First-principles data

Within DFT (r2SCAN), AlMn4 [P4_12_12, #92] (transition: Néel) is found to have an energy of disordered spins above the order of 123 meV per spin, a share of their size that disordered spins keep of 100 % and a change of pressure as the spins disorder of 1.2 GPa.